Formula; Space group; Method; Remark; ΔE_f [eV per atom]; observed
GaAlBAs3; Imm2, no. 44; PET-MAD-S 1.6 (machine-learned potential); -; -0.22; -
Ta3HfV2C6; P4mm; r2SCAN+SOC; -; -0.69; -
ordered Mg0.2Zn0.8Te0.4Se0.6; P1, no. 1; r2SCAN meta-GGA; -; -0.82; -
Zr2GaSb3; P-4m2, no. 115; optB88-vdW; -; -0.57; -
Ti3ZnC; P6_3/mmc, no. 194; DFT-LDA; -; -0.45; -
La3C; R-3m, no. 166; r2SCAN meta-GGA; -; -0.12; -
CaBeZn2O4; I-42m, no. 121; r2SCAN+rVV10; doubtful: it relaxed to a cell whose proportions differ from the given one's by over 8%; -2.32; -
BaMg2Ag2; I4/mmm, no. 139; DFT-LDA; doubtful: it includes the strain energy of another functional's geometry; -0.21; -
Ti2Ru; P4/mmm; optB88-vdW; doubtful: it includes the strain energy of another functional's geometry; -0.52; -
Ca2Rh3As; R-3m, no. 166; optB88-vdW; doubtful: it includes the strain energy of another functional's geometry; -0.72; -
Ni4AuAl3; P4/mmm, no. 123; DFT-LDA; -; -0.55; -
Au3Zn; I4/mmm, no. 139; vdW-DF-C09; -; -0.14; -
ordered InP0.2As0.6Sb0.2; R3m, no. 160; GGA-PBEsol; -; -0.15; -
ordered CaMgAu2Al0.5Ga0.5; C222, no. 21; WC; -; -0.61; -
In3GaN2As2; Amm2; r2SCAN meta-GGA; -; -0.04; -
A15 Mo3Ge; -; DFT-LDA; -; -0.22; formation enthalpy -21 kJ/mol